We ran r²SCAN+rVV10 shifted to the HSE06 gap on triclinic C18H13Cl2N3OS (space group P-1, #2) and found that its refractive index at long wavelengths is 1.87, its electronic permittivity is 3.51, its refractive index at 589 nm is 1.94, its birefringence at long wavelengths is 0.564, its birefringence at 589 nm is 0.663 and its Abbe number is 16.

When monoclinic Ag2CoF8Tl (space group P2/m, #10) is calculated with r²SCAN+U shifted to the HSE06 gap, the refractive index at long wavelengths is 1.85, the electronic permittivity is 3.44, the refractive index at 589 nm is 2.23, the birefringence at long wavelengths is 0.413, the birefringence at 589 nm is 1.001 and the onset of direct absorption at 1 per μm is 2.28 eV.